| compound | space group | theory | nearest neighbours (Hf–Br) [Å] | nearest neighbours (Hf–I) [Å] | nearest neighbours (Cs–Br) [Å] |
|---|---|---|---|---|---|
| Cs<sub>2</sub>HfIBr<sub>5</sub> | I4mm | r2SCAN+rVV10 | 2.61 | 2.86 | 3.86 |